{"formula": "amorphous-phase Nb2O5", "case": "one triplet O2 molecule", "xc": "rev-vdW-DF2 on r2SCAN+rVV10 geometries", "remark": "not checked against measurements; a learned potential made the glass; the search can miss sites where the gas takes an electron or reacts; in some cells counted from a lower form of the glass", "solution energy at the most stable site (relative to the free gas, negative if bound, median of 5 cells) [eV]": -0.01}
{"formula": "Zr(NEtMe)4 adsorbed on chlorinated rutile TiO2(110), with 2.6 terminal Cl and 2.6 bridging Cl per nm²", "case": "coverage 0.44 per nm², intact", "xc": "r2SCAN+rVV10", "remark": "the gap nearly closes, so it's sensitive to the cell and method", "shortest bond from adsorbate Zr to surface Cl [Å]": 2.76, "largest change in zirconium-nitrogen bond length on adsorption [Å]": 0.258, "largest change in carbon-hydrogen bond length on adsorption [Å]": -0.012, "largest change in carbon-nitrogen bond length on adsorption [Å]": -0.011}
{"formula": "diffusion of the O interstitial or interstitialcy along the Σ13 (510)[001] symmetric tilt grain boundary in rock-salt TiN", "xc": "DFT (PBEsol)", "remark": "not checked against measurements", "migration barrier E_m, [001] direction [eV]": 1.08, "migration barrier E_m, [1-50] direction [eV]": 4.92, "lowest-direction migration energy relative to bulk [eV]": 0.25, "migration barrier in the easiest direction minus the bulk's, plus the segregation energy [eV]": -5.62}
{"formula": "rhombohedral ZnInGaO4", "sg": "R3m, No. 160", "case": "Au_Ga center, ordered model, neutral, 1e20 defects/cm³, 300 K, relaxation-time approximation", "xc": "HSE06 (partly with r2SCAN force constants) + T-matrix and Boltzmann transport", "remark": "the same calculation in r2SCAN missed its lab check; the real, disordered material conducts heat much less well", "phonon mean free path (MFP) at which cumulative κ reaches 50% of the total [nm]": 190}
{"formula": "a C dangling bond (backed by three Si) near the interface of SiO2 on the polar faces of 4H-SiC", "case": "0.8 Å into the 4H-SiC from interface 2, the C face, (000-1), of 4H-SiC against SiO2, total charge 0, reaction: C-H → bare C + H on a nearby anion", "xc": "DFT (r2SCAN)", "remark": "one path at one site in one model; the products have a lower arrangement; only H's modes are counted; the same calculation in HSE06 missed its lab check", "ΔZPE of the forward barrier for H [eV]": -0.024, "zero-point energy contribution to the forward reaction barrier for deuterium [eV]": -0.017, "ΔZPE‡_rev (H) [eV]": -0.024, "ZPVE correction to the reverse reaction barrier with D [eV]": -0.017, "zero-point energy correction to the reaction energy, with hydrogen [eV]": 0.001, "reaction ZPE change, products minus reactants, with D [eV]": 0.000}
{"formula": "amorphous In-Ga-Zn-O (In:Ga:Zn = 2:1:2)", "case": "O atom (bonded to 2 In and 2 Zn; to 2 In and 1 Zn without the defect; 3.27 Å from the defect) at interstitial H (charge -1; as a hydroxyl; nearest metals Zn at 2.6 Å, Zn at 2.7 Å, In at 2.7 Å, Ga at 3.0 Å and Zn at 3.2 Å)", "xc": "DFT (r2SCAN)", "remark": "such values missed their lab check; a learned potential made the glass; it may ionize in a larger cell; metals trap two of the electrons, and in HSE06 such forms are almost never as stable as charge +1; includes a lasting rearrangement of the glass", "¹⁷O QCC (C_Q) [MHz]": 2.49, "η (EFG)": 0.08}
{"formula": "bare Cu(111)", "case": "surface Cu atom (bonded to 9 Cu, and to Br of the adsorbate; 0.1 Å above the adsorbate-free surface's top heavy atom; one of 6 alike) beside reacted GaBr3 (split into BrGa (on Cu) and 2 × Br (on Cu)), coverage 1.14 per nm²", "xc": "r2SCAN on r2SCAN+rVV10 geometries", "remark": "other products may be lower", "ground-state Bader charge of Cu [e]": 0.11, "QTAIM charge of Cu in the presence of the core hole, including the hole's charge [e]": 0.61, "initial-state Cu 2p3/2 CLS range over like atoms (max − min) [eV]": 0.08}
{"formula": "cubic ScAl", "sg": "Pm-3m, No. 221", "case": "vacancy-mediated iron diffusion, on Al's site, paired with a vacancy of Al", "xc": "PBEsol on r2SCAN geometries", "transition-state iron magnetic moment [μB]": 0.82}